Simulation summary

Calculations on an isolated Ru adatom on Cu(100) with 25% Ge in the top layer with r2SCAN+rVV10 (remark: not checked against measurements; the adatom is metastable, as it's lower once it enters or rearranges the surface; functionals disagree on its spin; the added element's arrangement is assumed) yield an adatom migration barrier for hopping in the most favourable direction of 0.972 eV and an Ea (exchange mechanism, adatom with surface atom) of 0.269 eV.